Calculated properties

rev-vdW-DF2//r2SCAN+rVV10 predicts that the etch step (*Si)SiI3 + HI(g) → *SiH + SiI4(g) (HI breaking the last Si-Si back bond; once the site has reacted with 2 HI) on Si(111) with a monolayer of H (one on each outermost Si atom) (1.15 nm² surface cell) (remark: not checked against measurements) has an energy of adsorption before reaction (negative = favourable) of -0.28 eV and an energy of the separated products relative to the separated reactants for the best site found of -1.01 eV.

HSE06-D3(BJ)//r2SCAN+rVV10 gives the etch step *TiF2 + HF(g) → *TiF2-F + H (on 1 O) (HF splitting its H-F bond) on anatase TiO2(101), fluorinated, with 5.2 terminal F and 5.2 bridging F nm⁻² (1.16 nm² surface cell) (remark: not checked against measurements) an energy of adsorption before reaction (negative = favourable) of -0.20 eV and an E_rxn (product minus isolated reactants) of 0.70 eV.

HSE06-D3(BJ)//r2SCAN+rVV10 with a ωB97M-V cluster correction gives the etch step (*Ge)2GeCl2 + H2O(g) → (*Ge)GeCl2(OH) + *GeH (H2O breaking the Ge-Ge back bond; once the site has reacted with 1 Cl2) on Ge(100)-(2×1), with one Cl on each dimer atom (1.28 nm² cell) (remark: not checked against measurements; includes the strain of a crowded layer) an energy of adsorption before reaction (negative = favourable) of -0.39 eV and an E_rxn (product minus isolated reactants) of -0.57 eV.

RPBE//r2SCAN+rVV10 gives the reaction O-Ta(NMe2)2(OH)2* + H2O → O-Ta(NMe2)(OH)3* + HNMe2 (co-reactant's ligand exchange; following O-H* + Ta(NMe2)5 → O-Ta(NMe2)4* + HNMe2 and then O-Ta(NMe2)4* + H2O → O-Ta(NMe2)3(OH)* + HNMe2 and then O-Ta(NMe2)3(OH)* + H2O → O-Ta(NMe2)2(OH)2* + HNMe2; the grafted Ta is bonded to one O and one OH of the surface) on α-cristobalite SiO2(101) at a hydroxyl coverage of 4.9 nm⁻² (one OH per silanol Si) (1.63 nm² supercell) (remark: not checked against measurements) a pre-reaction adsorption energy (negative = energetically favorable) of -0.25 eV, an energy of reaction ΔE_r (reactants and products both separated) of -0.38 eV, a reaction energy ΔE at the best site sampled, with reactants and products at infinite separation of -0.74 eV, a reaction energy ΔE_r before product desorption, referenced to the separated reactants of -0.98 eV and a gaseous product desorption energy of 0.60 eV.

r2SCAN+rVV10 gives the reaction O-H* + AlMe2Cl → O-AlMe2* + HCl (first ligand exchange) on hydroxylated α-phase Al2O3(0001) at 15.3 bridging OH per nm² (1.37 nm² supercell) (remark: not checked against measurements) a pre-reaction adsorption energy (negative = energetically favorable) of -2.05 eV, an energy of reaction ΔE_r (reactants and products both separated) of -0.36 eV, a reaction energy ΔE at the best site sampled, with reactants and products at infinite separation of -0.67 eV, a reaction energy ΔE_r before product desorption, referenced to the separated reactants of -0.96 eV and a gaseous product desorption energy of 0.60 eV.

HSE06-D3(BJ)//r2SCAN+rVV10 gives the reaction H2(g) + CH3* → H* + CH4(g) (exchange with a surface group; the molecule's H atom bonds to the surface group's C atom, and the rest of the molecule stays on the surface) at a surface In atom at the trench's edge on InAs (001) (beta2(2x4) reconstruction, otherwise clean) (neighbouring As atom carrying H, lateral cell area 2.96 nm²) (remark: not checked against measurements) a ΔE_ads before reaction (negative if bound) of -0.12 eV, an E_rxn (separated products vs. separated reactants) of 0.07 eV, an overall reaction energy at the best site found, separated reactants to separated products of -0.37 eV, an energy of the adsorbed products relative to the separated reactants, before desorption of -0.22 eV and a product desorption energy of 0.29 eV.

HSE06-D3(BJ)//r2SCAN+rVV10 gives the reaction N-H* + Pt(MeCp)Me3 → N-Pt(MeCp)Me2* + CH4 (first ligand exchange) on β-Si3N4(0001) with 6.0 NH2 and 6.0 NH per nm² (1.50 nm² cell) (remark: not checked against measurements) a pre-reaction adsorption energy (negative = energetically favorable) of -0.71 eV, an energy of reaction ΔE_r (reactants and products both separated) of 0.20 eV, a reaction energy ΔE at the best site sampled, with reactants and products at infinite separation of -0.10 eV, a reaction energy ΔE_r before product desorption, referenced to the separated reactants of 0.17 eV and a gaseous product desorption energy of 0.03 eV.

rev-vdW-DF2//r2SCAN+rVV10 predicts that the reaction O-H* + ZnEt2 → O-ZnEt* + C2H6 (first ligand exchange) on GaAs(110), with one OH on each top Ga and one H on each top As (1.35 nm² cell) (remark: not checked against measurements) has a ΔE_ads before reaction (negative if bound) of -0.65 eV, an E_rxn (separated products vs. separated reactants) of -1.25 eV, an energy of the adsorbed products relative to the separated reactants, before desorption of -1.47 eV and a product desorption energy of 0.22 eV.

r2SCAN+rVV10 gives the reaction Ga(CH3)3(g) → Ga(CH3)2* + CH3* (dissociative adsorption; Ga(CH3)2 goes to the N atom and CH3 to the In atom) at two top atoms that face each other across a trough (bare In and bare N) on clean (10-10) surface of InN (1.61 nm² surface cell) (remark: not checked against measurements) a ΔE_ads before reaction (negative if bound) of -1.94 eV and an energy change on going from the separated reactants to the product of -2.13 eV.

RPBE//r2SCAN+rVV10 predicts that the ligand transfer F* + SnCl4 → Cl* + SnFCl3, which hands Cl to a top Zn atom (originally bonded to 5 F) on (110) ZnF2 (1.65 nm² surface cell) (remark: not checked against measurements) has an adsorption energy of the reactant in the initial state, negative when bound of 0.43 eV, a ΔE from separated reactants to adsorbed products, prior to desorption of 0.53 eV and an energy change of reaction at infinite separation of reactants and products, using the lowest-energy form of the surface found of 0.22 eV.

RPBE//r2SCAN+rVV10 gives the reaction AlCl3(g) → AlCl2* + Cl* (dissociative adsorption; AlCl2 goes to the N rest atom and Cl to the Al adatom) at an adatom and the nearest rest atom (bare Al and bare N) on otherwise bare AlN(000-1) with a 2x2 array of Al adatoms (1.00 nm² supercell) (remark: not checked against measurements) a pre-reaction adsorption energy (negative = energetically favorable) of -3.97 eV and a relative energy of the product (non-interacting reactants taken as zero) of -4.89 eV.

HSE06-D3(BJ)//r2SCAN+rVV10 gives the reaction O-H* + Ta(NMe2)5 → O-Ta(NMe2)4* + HNMe2 (first ligand exchange) on β-phase Ga2O3(010) surface after hydroxylation, with areal densities of 5.8 nm⁻² for terminal OH and 5.8 nm⁻² for bridging OH (1.37 nm² surface cell) (remark: not checked against measurements) a ΔE_ads before reaction (negative if bound) of -1.10 eV and an overall reaction energy at the best site found, separated reactants to separated products of -1.56 eV.

r2SCAN+rVV10 predicts that the reaction H(g) + H* → H2(g) (abstraction by a radical) at a surface C atom on H-covered diamond (110) surface (1.07 nm² surface cell) (remark: not checked against measurements) has a ΔE_ads before reaction (negative if bound) of -0.12 eV, an E_rxn (separated products vs. separated reactants) of -0.48 eV, an energy of the adsorbed products relative to the separated reactants, before desorption of -0.57 eV and a product desorption energy of 0.09 eV.

rev-vdW-DF2//r2SCAN+rVV10 predicts that the ligand transfer F* + Sn(acac)2 → acac* + SnF(acac), which hands acac to a top Ca atom (originally bonded to 7 F) on (111) CaF2 (1.52 nm² surface cell) (remark: not checked against measurements) has an adsorption energy of the reactant in the initial state, negative when bound of -0.84 eV, a reaction energy at infinite separation of both reactants and products of 0.30 eV, a ΔE from separated reactants to adsorbed products, prior to desorption of -0.85 eV and an E_des of the gaseous product of 1.15 eV.

rev-vdW-DF2//r2SCAN+rVV10 predicts that the reaction NH3(g) + CH3* → NH2* + CH4(g) (exchange with a surface group; the molecule's H atom bonds to the surface group's C atom, and the rest of the molecule stays on the surface) at a surface Ga atom on strained H/GaN(0001) (ε_∥ = +3.0%, H-covered away from the active site) (H-covered to 0.75 monolayer, next to an H-covered Ga, 1.11 nm² periodic surface cell) (remark: not checked against measurements) has a ΔE_ads before reaction (negative if bound) of -1.70 eV, an E_rxn (separated products vs. separated reactants) of -0.56 eV, an energy of the adsorbed products relative to the separated reactants, before desorption of -0.54 eV and a product desorption energy of -0.03 eV.

r2SCAN+rVV10 predicts that the ligand transfer O* + PCl3 → O-PCl2* + Cl*, which hands Cl to a top Y atom (originally bonded to 5 O) on clean Y2O3(111), bixbyite (D5_3) structure (1.94 nm² surface cell) (remark: not checked against measurements) has an adsorption energy of the reactant in the initial state, negative when bound of -1.04 eV.

HSE06-D3(BJ)//r2SCAN+rVV10 predicts that the reaction OH* + phenol → OPh* + H2O (surface group's replacement) on hydroxylated wurtzite ZnO(0001), with 5.6 bridging OH per nm² (1.08 nm² cell) (remark: not checked against measurements; the polar slab has an unscreened field) has a ΔE_ads before reaction (negative if bound) of -1.09 eV and an overall reaction energy at the best site found, separated reactants to separated products of -0.69 eV.

r2SCAN+rVV10 predicts that the reaction N2H4 → NHNH2* + H* (dissociative adsorption) on bare Ti(0001) (1.19 nm² cell) (remark: not checked against measurements; may bind too weakly, as it quenches the slab's magnetism in r2SCAN+rVV10; r2SCAN+rVV10's magnetism here may be an artefact) has a ΔE_ads before reaction (negative if bound) of -1.41 eV.

RPBE//r2SCAN+rVV10 gives the ligand transfer F* + Al(C2H5)3 → C2H5* + AlF(C2H5)2, which hands C2H5 to a top Sc atom (originally bonded to 5 F) on fivefold site of ScF3(100) (1.62 nm² surface cell) (remark: not checked against measurements) an adsorption energy of the reactant in the initial state, negative when bound of -0.36 eV, a ΔE from separated reactants to adsorbed products, prior to desorption of 0.86 eV and an energy change of reaction at infinite separation of reactants and products, using the lowest-energy form of the surface found of 1.09 eV.

rev-vdW-DF2//r2SCAN+rVV10 predicts that the reaction AlMe2Cl → AlMeCl* + Me* (dissociative adsorption) on adsorbate-free TiN(100) (1.16 nm² surface cell) (remark: not checked against measurements; its electronic state is in doubt) has a ΔE_ads before reaction (negative if bound) of -2.04 eV, an energy change on going from the separated reactants to the product of -0.25 eV and a reaction energy relative to the separated reactants, product at the best site found of -0.76 eV.

r2SCAN+rVV10 gives the reaction SiH2Cl2(g) → SiHCl2* + H* (dissociative adsorption; SiHCl2 goes to the Sn atom and H to the Ge atom) at the two atoms of one dimer (bare Ge and bare Sn) on otherwise H-covered Ge(001)-2×1 (2.56 nm² cell) (remark: not checked against measurements) a ΔE_ads before reaction (negative if bound) of -0.44 eV and a reaction energy relative to the separated reactants, product at the best site found of -1.52 eV.